r²SCAN+U+rVV10 gives monoclinic BaAgCuBr5 in C2/c a silver 4d occupation number per atom of 9.7, a barycentre of the filled part of the Ag 4d band referenced to the Fermi energy of -3.27 eV, a barium 5p occupation number per atom of 6.0, a barycentre of the filled part of the Ba 5p band referenced to the Fermi energy of -12.52 eV, a copper 3d occupation number per atom of 9.7 and a barycentre of the filled part of the Cu 3d band referenced to the Fermi energy of -2.41 eV.
r²SCAN+U predicts that cubic Rb2YPuO6 in Fm-3m has a plutonium 5f occupation number per atom of 4.7, a VBM-referenced center of mass of the occupied Pu 5f partial DOS of -1.72 eV, an oxygen 2p occupation number per atom of 4.7 and a VBM-referenced center of mass of the occupied O 2p partial DOS of -1.61 eV.
r²SCAN predicts that La2GaAl in P4/mmm has a gallium 4p occupation number per atom of 1.9, a barycentre of the filled part of the Ga 4p band referenced to the Fermi energy of -1.43 eV, an aluminum 3p occupation number per atom of 1.9 and a barycentre of the filled part of the Al 3p band referenced to the Fermi energy of -1.43 eV.
r²SCAN+rVV10 predicts that rhombohedral Ce4UO8S2 in R-3m has a uranium 5f occupation number per atom of 2.5, a barycentre of the filled part of the U 5f band referenced to the Fermi energy of -2.82 eV, an oxygen 2p occupation number per atom of 4.6, a barycentre of the filled part of the O 2p band referenced to the Fermi energy of -4.27 eV, a sulfur 3p occupation number per atom of 4.3 and a barycentre of the filled part of the S 3p band referenced to the Fermi energy of -1.80 eV.
r²SCAN+U gives monoclinic Ba2NpO5 in C2/c an oxygen 2p occupation number per atom of 4.8 and a VBM-referenced center of mass of the occupied O 2p partial DOS of -1.74 eV.
r²SCAN gives BaIrGa4 in Pmma a gallium 4p occupation number per atom of 2.2 and a barycentre of the filled part of the Ga 4p band referenced to the Fermi energy of -3.31 eV.
r²SCAN+U predicts that orthorhombic YbCoO3 in Pnma has an oxygen 2p occupation number per atom of 5.0 and a VBM-referenced center of mass of the occupied O 2p partial DOS of -2.87 eV.
r²SCAN predicts that orthorhombic RuRh5Pt6 in Immm has a ruthenium 4d occupation number per atom of 7.1, a barycentre of the filled part of the Ru 4d band referenced to the Fermi energy of -3.08 eV, a rhodium 4d occupation number per atom of 8.2, a barycentre of the filled part of the Rh 4d band referenced to the Fermi energy of -2.84 eV, a platinum 5d occupation number per atom of 8.8 and a barycentre of the filled part of the Pt 5d band referenced to the Fermi energy of -3.94 eV.
r²SCAN predicts that La4IrPd in C2/c has a palladium 4d occupation number per atom of 9.2 and a barycentre of the filled part of the Pd 4d band referenced to the Fermi energy of -3.69 eV.
r²SCAN+rVV10 predicts that monoclinic Mn2TaSe6 in C2/m has a manganese 3d occupation number per atom of 5.3, a barycentre of the filled part of the Mn 3d band referenced to the Fermi energy of -3.70 eV, a tantalum 5d occupation number per atom of 3.7, a selenium 4p occupation number per atom of 4.5 and a barycentre of the filled part of the Se 4p band referenced to the Fermi energy of -3.35 eV.
r²SCAN gives orthorhombic LaEu2Rh in Cmcm a lanthanum 5d occupation number per atom of 2.1, a barycentre of the filled part of the La 5d band referenced to the Fermi energy of -1.77 eV, a lanthanum 4f occupation number per atom of 0.2, a barycentre of the filled part of the La 4f band referenced to the Fermi energy of -2.06 eV, a europium 5d occupation number per atom of 1.4 and a barycentre of the filled part of the Eu 5d band referenced to the Fermi energy of -1.43 eV.
r²SCAN+U gives rhombohedral RbCr(CO3)2 in R-3 a rubidium 4p occupation number per atom of 6.0, a VBM-referenced center of mass of the occupied Rb 4p partial DOS of -8.98 eV, a chromium 3d occupation number per atom of 4.1, a VBM-referenced center of mass of the occupied Cr 3d partial DOS of -2.03 eV, a carbon 2p occupation number per atom of 1.4 and a VBM-referenced center of mass of the occupied C 2p partial DOS of -6.44 eV.
r²SCAN+U predicts that lambda-MnO2 has a manganese 3d occupation number per atom of 4.8, a VBM-referenced center of mass of the occupied Mn 3d partial DOS of -3.65 eV, an oxygen 2p occupation number per atom of 4.8 and a VBM-referenced center of mass of the occupied O 2p partial DOS of -2.63 eV.
r²SCAN+rVV10 predicts that Rb4HI3 in P2/c has a rubidium 4p occupation number per atom of 6.0, a VBM-referenced center of mass of the occupied Rb 4p partial DOS of -10.51 eV, a hydrogen 1s occupation number per atom of 1.6, a VBM-referenced center of mass of the occupied H 1s partial DOS of -0.09 eV, an iodine 5p occupation number per atom of 5.8 and a VBM-referenced center of mass of the occupied I 5p partial DOS of -1.58 eV.
r²SCAN gives tetragonal La2IrAu3Ge4 in P4mm a lanthanum 5d occupation number per atom of 2.2, a barycentre of the filled part of the La 5d band referenced to the Fermi energy of -2.64 eV, a lanthanum 4f occupation number per atom of 0.2, a barycentre of the filled part of the La 4f band referenced to the Fermi energy of -1.91 eV, an iridium 5d occupation number per atom of 8.1 and a barycentre of the filled part of the Ir 5d band referenced to the Fermi energy of -3.03 eV.
r²SCAN+rVV10 gives orthorhombic MgZnTe2 in Pmc2_1 a zinc 3d occupation number per atom of 10, a VBM-referenced center of mass of the occupied Zn 3d partial DOS of -6.56 eV, a tellurium 5s occupation number per atom of 1.9, a VBM-referenced center of mass of the occupied Te 5s partial DOS of -10.58 eV, a tellurium 5p occupation number per atom of 5.2 and a VBM-referenced center of mass of the occupied Te 5p partial DOS of -1.92 eV.
r²SCAN+rVV10 gives monoclinic C12H12N2S2 in P2_1 a carbon 2p occupation number per atom of 2.8, a VBM-referenced center of mass of the occupied C 2p partial DOS of -4.89 eV, a hydrogen 1s occupation number per atom of 0.7, a VBM-referenced center of mass of the occupied H 1s partial DOS of -5.89 eV, a nitrogen 2p occupation number per atom of 3.6 and a VBM-referenced center of mass of the occupied N 2p partial DOS of -3.13 eV.
r²SCAN+rVV10 gives monoclinic Cs2GeTe2S in C2/m a cesium 5p occupation number per atom of 6.0, a VBM-referenced center of mass of the occupied Cs 5p partial DOS of -8.17 eV, a germanium 4s occupation number per atom of 1.3, a VBM-referenced center of mass of the occupied Ge 4s partial DOS of -9.27 eV, a germanium 4p occupation number per atom of 2.3 and a tellurium 5s occupation number per atom of 1.8.
r²SCAN predicts that Mg3Zn8Ga in R3m has a zinc 3d occupation number per atom of 10, a barycentre of the filled part of the Zn 3d band referenced to the Fermi energy of -8.08 eV, a gallium 4s occupation number per atom of 1.8, a barycentre of the filled part of the Ga 4s band referenced to the Fermi energy of -6.11 eV, a gallium 4p occupation number per atom of 3.3 and a barycentre of the filled part of the Ga 4p band referenced to the Fermi energy of -3.68 eV.
r²SCAN predicts that monoclinic LaAu2Al3 in C2/m has a lanthanum 5d occupation number per atom of 2.2, a barycentre of the filled part of the La 5d band referenced to the Fermi energy of -2.38 eV, a lanthanum 4f occupation number per atom of 0.2, a barycentre of the filled part of the La 4f band referenced to the Fermi energy of -1.98 eV, a gold 5d occupation number per atom of 9.5 and a barycentre of the filled part of the Au 5d band referenced to the Fermi energy of -5.62 eV.
r²SCAN predicts that inverse spinel Zn2SnO4 in Imma has an oxygen 2p occupation number per atom of 5.2 and a VBM-referenced center of mass of the occupied O 2p partial DOS of -3.09 eV.
r²SCAN+rVV10 gives orthorhombic CsCe2Se5 in Cmcm a cesium 5p occupation number per atom of 6.0, a barycentre of the filled part of the Cs 5p band referenced to the Fermi energy of -8.66 eV, a cerium 5d occupation number per atom of 2.0, a cerium 4f occupation number per atom of 1.1, a barycentre of the filled part of the Ce 4f band referenced to the Fermi energy of -0.76 eV and a selenium 4p occupation number per atom of 4.5.
r²SCAN+rVV10 predicts that orthorhombic Cs2HgGaI3 in Immm has a cesium 5p occupation number per atom of 6.0, a barycentre of the filled part of the Cs 5p band referenced to the Fermi energy of -9.40 eV, a mercury 5d occupation number per atom of 9.9, a barycentre of the filled part of the Hg 5d band referenced to the Fermi energy of -7.65 eV, a gallium 4s occupation number per atom of 1.7 and a barycentre of the filled part of the Ga 4s band referenced to the Fermi energy of -5.74 eV.
r²SCAN predicts that tetragonal La2CoNi3Ge4 in P-4m2 has a nickel 3d occupation number per atom of 8.9, a barycentre of the filled part of the Ni 3d band referenced to the Fermi energy of -1.99 eV, a germanium 4s occupation number per atom of 1.4, a barycentre of the filled part of the Ge 4s band referenced to the Fermi energy of -8.87 eV, a germanium 4p occupation number per atom of 3.0 and a barycentre of the filled part of the Ge 4p band referenced to the Fermi energy of -3.16 eV.